Computed values

With ωB97M-V//ωB97X-D3(BJ), we obtain for gaseous HfCp2Me2 (name: bis(cyclopentadienyl)dimethylhafnium) (remark: not checked against measurements; an electronic state is unsure) a vertical ionization energy of 8.58 eV.
Calculations on gaseous GeH2(CF3) (name: dihydrido(trifluoromethyl)germanium) with B2GP-PLYP-D3(BJ)//ωB97X-D3(BJ) (remark: not checked against measurements) yield a vertical ionization energy of 9.34 eV, an adiabatic ionisation potential (AIP) of 8.37 eV, a vertical electron affinity (VEA) of 1.63 eV, an AEA of 2.38 eV and an anion vertical electron detachment energy (VEDE) of 3.04 eV.
Calculations on gaseous SiH2FBr (name: bromofluorosilane) with PBE0-D3(BJ)//ωB97X-D3(BJ) yield a vertical ionization energy of 11.04 eV and an adiabatic ionisation potential (AIP) of 10.77 eV.
With PBE0-D3(BJ)//ωB97X-D3(BJ), we obtain for gaseous Ga(NMe3) (name: (trimethylamine)gallium) (remark: not checked against measurements) a vertical ionization energy of 4.80 eV and an adiabatic ionisation potential (AIP) of 4.76 eV.
Calculations on gaseous InH(OH2) (name: aquahydridoindium) with r2SCAN-D4//ωB97X-D3(BJ) (remark: not checked against measurements) yield a vertical ionization energy of 7.53 eV, an adiabatic ionisation potential (AIP) of 7.08 eV, an adiabatic electron affinity (AEA) with the anion as a loose complex of fragments of 0.59 eV and an E(neutral) − E(anion) at the optimised anion geometry (weakly bound fragments) of 0.84 eV.
With PBE0-D3(BJ)//ωB97X-D3(BJ), we obtain for gaseous GaOBr (name: bromooxogallium) (remark: not checked against measurements) a vertical ionization energy of 10.00 eV, an adiabatic ionisation potential (AIP) of 9.76 eV, a vertical electron affinity (VEA) of 0.89 eV, an AEA of 1.88 eV and an anion vertical electron detachment energy (VEDE) of 2.99 eV.
With ωB97M-V//ωB97X-D3(BJ), we obtain for gaseous Al(iPr) (name: isopropylaluminium) a vertical ionization energy of 7.34 eV and an adiabatic ionisation potential (AIP) of 7.14 eV.
With r2SCAN-D4//ωB97X-D3(BJ), we obtain for gaseous NiHBr (name: bromohydridonickel) (remark: not checked against measurements) a vertical ionization energy of 10.20 eV, an adiabatic IE with rearrangement upon ionization of 8.83 eV, a vertical electron affinity (VEA) of 2.23 eV, an AEA of 2.39 eV and an anion vertical electron detachment energy (VEDE) of 2.60 eV.
Calculations on gaseous Hf(OMe)4(AsH3) (name: (arsine)tetramethoxohafnium) with ωB97M-V//ωB97X-D3(BJ) (remark: not checked against measurements) yield a vertical ionization energy of 9.31 eV, an adiabatic IE with rearrangement upon ionization of 7.27 eV, an adiabatic electron affinity including structural rearrangement of the anion of 0.07 eV and a vertical detachment energy (VDE) of the structurally rearranged anion of 2.64 eV.
Calculations on gaseous RhBr (name: rhodium monobromide) with ωB97M-V//ωB97X-D3(BJ) (remark: not checked against measurements; includes a large, rough spin-orbit shift) yield a vertical ionization energy of 8.80 eV and an adiabatic ionisation potential (AIP) of 8.78 eV.
Calculations on gaseous V(NMe2)3 (name: tris(dimethylamido)vanadium) with B2GP-PLYP-D3(BJ)//ωB97X-D3(BJ) (remark: not checked against measurements; spin-contaminated) yield a vertical ionization energy of 6.88 eV and an adiabatic ionisation potential (AIP) of 5.78 eV.
With B2GP-PLYP-D3(BJ)//ωB97X-D3(BJ), we obtain for gaseous RuMeF2 (name: difluoro(methyl)ruthenium) (remark: not checked against measurements) a vertical ionization energy of 9.77 eV, a vertical electron affinity (VEA) of 1.78 eV, an AEA of 1.88 eV and an anion vertical electron detachment energy (VEDE) of 2.00 eV.